Formula & Symmetry & System & Method & Result \\
\hline
tetragonal PdIr(110) surface & P4/mmm, No. 123 & 7.8 Å thick film & GGA-PBE & density of states within about 0.2 eV of the Fermi level 1.420 states/eV per atom \\
orthorhombic Ni$_{3}$Ru & Pmmn, No. 59 & - & LDA & density of states within about 0.2 eV of the Fermi level 1.812 states/eV per atom \\
monoclinic VHfS$_{4}$ & P2/m, No. 10 & - & PBE+D3(BJ) & density of states within about 0.2 eV of the Fermi level 0.460 states/eV per atom; spin polarisation near the Fermi level 86.97 %; largest spin moment on one atom 1.020 μB \\
CoSi2 & P-3m1 & (11-20) surface, 4.2 Å film & LDA & density of states within about 0.2 eV of the Fermi level 1.019 states/eV per atom \\